Calculated properties

## Y2MnTe7 (No. 63)
r2SCAN+rVV10 results
formation energy from the elements: -0.97 eV atom⁻¹